Simulation summary

* boron phosphide, (110) film, about 10 Å thick, with Sb for the outermost P: WC density of states within about 0.2 eV of the Fermi energy 0.181 states/eV per atom
* TiSnS4 (space group P2/m): PBE density of states within about 0.2 eV of the Fermi energy 0.167 states/eV per atom
* 1T-ferrous chloride: rev-vdW-DF2 density of states within about 0.2 eV of the Fermi energy 0.807 states/eV per atom, average Fermi velocity 1.470 10⁵ m/s, spin polarisation of the electronic states near the Fermi level -100 %, largest local spin magnetic moment μ_spin 3.498 Bohr magnetons; vs experiment: FeCl2 (hexagonal, R-3m): ordered moment = 4.4 μB (for Fe, neutron diffraction)
* Na3Sn(100) surface (space group I4/mmm), 9.6 Å film: r2SCAN+SOC density of states within about 0.2 eV of the Fermi energy 0.536 states/eV per atom
* GeBiTe2 (space group P2/m), (110) surface, 9.2 Å film: PBE (remark: doubtful) density of states within about 0.2 eV of the Fermi energy 0.569 states/eV per atom
* CuZnSn(110) surface (space group Fmmm), 9.1 Å film: PBEsol density of states within about 0.2 eV of the Fermi energy 0.364 states/eV per atom
* Ta2NbSi6 (space group C222): PBEsol density of states within about 0.2 eV of the Fermi energy 0.372 states/eV per atom
* Ta2NbGe6 (space group C222): PBEsol density of states within about 0.2 eV of the Fermi energy 0.388 states/eV per atom, shear modulus (VRH average) 118.5 GPa, Hill-averaged Young's modulus 287.1 GPa
* MnFePdSi, (110) film, about 8 Å thick: PBEsol density of states within about 0.2 eV of the Fermi energy 0.723 states/eV per atom, spin polarisation of the electronic states near the Fermi level 13.43 %, largest local spin magnetic moment μ_spin 3.543 Bohr magnetons
* HfMo (space group Cmmm): rev-vdW-DF2 density of states within about 0.2 eV of the Fermi energy 1.045 states/eV per atom, average Fermi velocity 5.387 10⁵ m/s
* LaCuGe(11-20) surface (space group P6_3/mmc), 8.6 Å film: PBEsol (remark: doubtful) density of states within about 0.2 eV of the Fermi energy 0.478 states/eV per atom
* LiMoC2(11-20) surface (space group R-3m), 7.7 Å film: PBEsol density of states within about 0.2 eV of the Fermi energy 0.273 states/eV per atom
* Ru2IrNi2Al5 (space group P4mm): PBEsol density of states within about 0.2 eV of the Fermi energy 0.450 states/eV per atom
* ordered Sn0.75Ge0.25(001) surface (space group C2/c), 4.0 Å film: PBEsol (remark: doubtful) density of states within about 0.2 eV of the Fermi energy 0.121 states/eV per atom
* orthorhombic PtSi (space group Pnma), (001) surface, 8.9 Å film: PBE density of states within about 0.2 eV of the Fermi energy 0.389 states/eV per atom
* NbCd3(111) surface (space group Pm-3m), 9.8 Å film: BLYP density of states within about 0.2 eV of the Fermi energy 0.946 states/eV per atom
* PtNiSi2 (space group Pmn21), (100) surface, 5.3 Å film: PBE density of states within about 0.2 eV of the Fermi energy 0.464 states/eV per atom
* CoPt, (11-20) film, about 8 Å thick ({110} on the underlying cubic axes): optB88-vdW density of states within about 0.2 eV of the Fermi energy 1.260 states/eV per atom, spin polarisation of the electronic states near the Fermi level -64.76 %, largest local spin magnetic moment μ_spin 2.007 Bohr magnetons
* Nb4Ta2C3 (space group C2/m): PBE density of states within about 0.2 eV of the Fermi energy 0.334 states/eV per atom
* δ-titanium hydride(111) surface (space group Fm-3m), 15.3 Å film: r2SCAN density of states within about 0.2 eV of the Fermi energy 0.610 states/eV per atom
* Pd2HgCoO4(100) surface (space group C2/m), 17.7 Å film: PBE density of states within about 0.2 eV of the Fermi energy 0.627 states/eV per atom
* CoNi2Si6(10-10) surface (space group P-3m1), 6.6 Å film: PBE density of states within about 0.2 eV of the Fermi energy 0.542 states/eV per atom
* rhodium ditelluride (space group Pnnm): PBE density of states within about 0.2 eV of the Fermi energy 0.729 states/eV per atom
* InGa3C3(11-20) surface (space group P-6m2), 8.6 Å film: PBEsol density of states within about 0.2 eV of the Fermi energy 0.282 states/eV per atom